HSE06 hybrid DFT gives the F_{O}–Ti_{Hf} complex in ordered Hf0.5Zr0.5O2 in Pc, monoclinic (polar orthorhombic phase, Hf and Zr in alternate (001) planes, charge 0, spin 1/2, on the O site with 2 Hf and 1 Zr at a mean 2.11 Å, about C1 symmetry, nucleus: O with 1 Ti at 2.08 Å, 2 Zr at 2.12 to 2.24 Å and 1 Hf at 2.22 Å, 2.08 Å from the atom with the most spin) an isotropic ¹⁷O hyperfine coupling a of 2.61 MHz, an axial ¹⁷O hyperfine coupling b (A∥ = a + 2b) of -1.35 MHz, a quadrupole coupling eQVzz/h of ¹⁷O of -1.23 MHz, a field-gradient asymmetry η of 0.44, a net spin on the atom (in its Voronoi cell) of 0.004 electrons and a net p spin on the atom (in its PAW sphere) of -0.004 electrons.
optB88-vdW//rev-vdW-DF2 gives Si3H8 on Si-terminated TaSi2(10-12) with 7.9 Cl atoms per nm² preadsorbed (lateral cell area: 1.53 nm²) (remark: the same calculation in rev-vdW-DF2 missed its lab check on clean surfaces; the surface itself rearranges; the layer rearranges into a lower form than its reference; an adsorbed state may be short-lived; it may split as it lands; may include a further rebuilding of the surface) an adsorption energy (negative if bound) of -0.56 eV.
r2SCAN meta-GGA gives RuSi in Pm-3m (in shear on (001) along [100], other stresses relaxed) a true shear stress (at 1.4% shear strain) of 1.06 GPa, a true shear stress (at 3.5% shear strain) of 2.95 GPa, a true shear stress (at 7% shear strain) of 6.60 GPa and a true shear stress (at 10.5% shear strain) of 10.4 GPa.
rev-vdW-DF2 predicts that gaseous Os(C9H12)(acac)2 (C9H12 has SMILES C1=CC2CC=CC(C1)C2) (derived from a hypothetical crystal (space group P-1, 2 formula units per primitive cell) with the packing of the Ru analogue) has a dipole moment of 2.32 D, a lowest harmonic wavenumber of 22 cm-1, a mean Os-O bond length of 2.087 Å and a mean Os-C bond length of 2.171 Å.
HSE06 hybrid DFT gives C interstitial near the nitrided SiO2/4H-SiC interface on the polar faces (1.2 Å into the amorphous SiO2 from interface 1, the Si face, (0001), of 4H-SiC against nitrided SiO2, bonded to 1 C + 1 H at charge +2, bonded to 1 C + 1 H + 2 Si at charge -2) (remark: one site in one model; one charge is only metastable; the defect moves or rebonds away from this site; this method missed its lab check) a transition level above valence band of 4H-SiC (0/-1) of 3.16 eV, a transition level below conduction band of 4H-SiC (0/-1) of -0.02 eV, a transition level above valence band of amorphous SiO2 (0/-1) of 5.71 eV and a transition level below conduction band of amorphous SiO2 (0/-1) of 1.76 eV.
r2SCAN ΔSCF on r2SCAN+rVV10 geometries gives a surface O atom (bonded to La, and to C of the adsorbate; 1.8 Å above the adsorbate-free surface's top heavy atom) beside intact adsorbed Mo(CO)6 on bare hexagonal La2O3(0001) (coverage 0.83 per nm²) (remark: its lab check passed, but had no case like this; the substrate's O line converged slowly; a bond of the surface opens) an initial-state part of the O 1s shift (relative to the substrate's own line) of 1.25 eV.
RPBE on r2SCAN geometries predicts that vacancy-assisted platinum migration in cubic HfC (hafnium carbide) in Fm-3m, cubic (substitutional on the Hf site, paired with a Hf vacancy, chemical potentials limited by the elemental phases or spontaneous vacancy formation, competing compounds neglected) (remark: the same calculation in r2SCAN missed its lab check; an upper bound; diffusion in real samples may be far faster) has an activation energy of diffusion with equilibrium vacancies (Hf-rich) of 10.99 eV and an activation energy of diffusion with equilibrium vacancies (C-rich) of 9.87 eV.
HSE06 hybrid DFT predicts that the La_{Zr}–N_{O} complex in m-zirconia (charge +3, spin 1/2, on the O site with 3 Zr at a mean 2.09 Å, about C1 symmetry, nucleus: O with 1 N at 1.36 Å and 3 Zr at 2.30 to 2.36 Å, 1.36 Å from the atom with the most spin) has a net p spin on the atom (in its PAW sphere) of 0.092 electrons.
rev-vdW-DF2//r2SCAN+rVV10 predicts that the reaction 1/2 N2(g) → N(surface) on clean Rh(100) surface after uptake of 10.5 N atoms/nm² (A = 1.15 nm² per surface cell) (remark: r2SCAN+rVV10 missed its lab check; a rebuilt layer, which a real surface needn't reach; r2SCAN+rVV10's magnetism here may be an artefact) has a mean reaction energy (from zero up to this coverage) of -0.08 eV and a mean reaction energy (from 7.0 per nm² up to this coverage) of 0.86 eV.
PW6B95-D3(BJ)//ωB97X-D3(BJ) gives the homogeneous gas-phase protolytic reaction between W(CH3)6 and HBr producing W(CH3)5Br and CH4 (remark: the same calculation in ωB97M-V missed its lab check on activation energies) an activation enthalpy at 298 K (from separated reactants, singlet path) of 24.6 kJ/mol.
r2SCAN-D4//ωB97X-D3(BJ) gives the gas-phase ion-pair formation e⁻ + ScH(NMe2)2 → Sc(NMe2)2⁺ + H⁻ + e⁻ (remark: not checked against measurements) a thermochemical threshold energy at 0 K of 7.64 eV.
binary-encounter-Bethe (BEB) theory on G0W0 levels//ωB97X-D3(BJ) gives gaseous ClO (name: chlorine monoxide) (remark: this method missed its lab check) a peak total electron-impact ionization cross section of 4.65 Å².